LaLiF4 [P4/mmm] was studied in DFT (PBEsol) (remark: doubtful: the cell is unstable against strain in DFT), where its elastic stiffness constant C11 equals 136.6 GPa, its elastic stiffness constant C12 equals 50.43 GPa, its elastic stiffness constant C13 equals 23.30 GPa, its elastic stiffness constant C33 equals 118.2 GPa and its elastic stiffness constant C44 equals -337.0 GPa.
Within DFT (LDA), Sc2RuAu [Fm-3m] (with the lattice vectors of Sc2RuPd) is found to have a computed energy band gap of 0.00 eV.
Within MACE-MPA-0 (machine-learned potential), LaLuMn2Al6 [Fm-3m] is found to have a G_VRH of 51.09 GPa, a Young's modulus (Voigt–Reuss–Hill average) of 128.4 GPa, an elastic stiffness constant C11 of 216.9 GPa, an elastic stiffness constant C12 of 23.52 GPa, an elastic stiffness constant C44 of 32.35 GPa and a Poisson's ratio (Hill) of 0.257.
Within r²SCAN+SOC, MoAgPt [Cmmm] is found to have an E_form of 0.11 eV/atom.
Within HSE06+D3, C4F6 [R-3m] (remark: doubtful) is found to have an electron band mass of 4.18 m_e.
InGa4As3P2 [R3m] was studied in DFT (r2SCAN), where its E_form equals -0.43 eV/atom.
Cd2MgS2Se [Imm2] was studied in GLLB-SC, where its electron band mass equals 0.21 m_e.
Within hybrid DFT (HSE06), Sc2GeSe4 [Fd-3m] (remark: doubtful) is found to have an electron band mass of 0.47 m_e.
Within WC, TlMgSbBr6 [P312] (at 1 GPa) is found to have a computed energy band gap of 2.56 eV.
Zr2Fe2Cu [C2/c] was studied in PET-OMat-S (machine-learned potential) (remark: without LO-TO splitting), where its maximum zone-center phonon frequency (no LO-TO splitting) equals 267 cm⁻¹.
Within DFT (r2SCAN), Pt3TeSe3S2 [Cm] ((010) plane strained biaxially by -1.5%) is found to have a computed energy band gap of 0.00 eV.
BaSrSnBiO6 [F-43m] was studied in hybrid DFT (HSE06), where its mean density of states in a window of roughly ±0.2 eV centred on EF equals 0.095 states/eV per atom.
Sc3Rh2Pt [P4/mmm] was studied in HISS, where its elastic stiffness constant C11 equals 125.1 GPa, its elastic stiffness constant C12 equals 228.4 GPa, its elastic stiffness constant C13 equals 122.4 GPa, its elastic stiffness constant C33 equals 212.0 GPa and its elastic stiffness constant C44 equals 60.49 GPa.
Co4Pt4Ni [I4/mmm] was studied in hybrid DFT (HSE06) (remark: doubtful: it includes the strain energy of another functional's geometry), where its E_form equals -0.21 eV/atom.
Within vdW-DF-C09, MoMnBr5 [C2/c] (remark: doubtful) is found to have a hole conductivity effective mass (directional harmonic mean) of 1.934 m_e.
CuHg2GaS4 [Aem2] was studied in DFT (PBEsol), where its total-energy difference E − E(ordered I-4) equals 7.860 meV atom⁻¹.
TiCoNiZn [F-43m] was studied in DFT (PBEsol), where its E_form equals -0.38 eV/atom.
C8H8OSe2 [P-1] (under 2 GPa pressure) was studied in BEEF-vdW, where its hole conductivity effective mass (directional harmonic mean) equals 2.238 m_e.
MgAu2Ga [Fm-3m] was studied in PET-OMat-S (machine-learned potential), where its G_VRH equals 9.38 GPa, its Young's modulus (Voigt–Reuss–Hill average) equals 27.08 GPa, its elastic stiffness constant C11 equals 83.47 GPa, its elastic stiffness constant C12 equals 79.06 GPa, its elastic stiffness constant C44 equals 21.80 GPa and its Poisson's ratio (Hill) equals 0.444.
CsCl-type NiTi was studied in DFT (LDA), where its R(589 nm) equals 38.24 %, its refractive index at 589 nm equals 3.490, its extinction coefficient k at 589 nm equals 1.564, its refractive index at 193 nm equals 1.210 and its extinction coefficient k at 193 nm equals 1.945.
NaCdVO4 [Cmcm] was studied in DFT (r2SCAN), where its maximum site-projected spin moment equals 0.000 μ_B.
Within hybrid DFT (HSE06), In4AsSb3 [I-42m] is found to have a computed minimum direct energy gap of 0.262 eV.
Within OFR2, Bi2Te3-type indium(III) telluride (+0.75% uniaxial deformation along [11-20]) is found to have a mean density of states in a window of roughly ±0.2 eV centred on EF of 0.261 states/eV per atom.
Within HSE06+D3, C20H17N3O3 [P1] is found to have a computed minimum direct energy gap of 4.293 eV.
Within r²SCAN+rVV10, Cu2GaFeO4 [P-6m2] is found to have a net magnetization of 0.62 μB per atom.
Within DFT (r2SCAN), Ta4NbV3Fe4 [P2/m] is found to have a Nb-site bond length averaged over the 6 nearest neighbours of 2.495 Å.
Within DFT (r2SCAN), K2ZrTaN6 [I4/mmm] is found to have an average volume per atom of 15.0 A^3/atom.
Ni3In2Te2 [C2/m] was studied in PET-OMat-S (machine-learned potential), where its E_form equals -0.20 eV/atom.
Within SCAN, Li2GeCl4 [I4/mmm] is found to have a hole conductivity effective mass (directional harmonic mean) of 0.179 m_e.
MgHg2ZnSe4 [R3m] was studied in WC, where its E_form equals -0.58 eV/atom.
CdHgZnSe3 [P3m1] was studied in hybrid DFT (HSE06), where its computed energy band gap equals 0.64 eV.
full-Heusler ZrCo2Ga [Fm-3m] was studied in DFT (r2SCAN), where its average volume per atom equals 13.7 A^3/atom.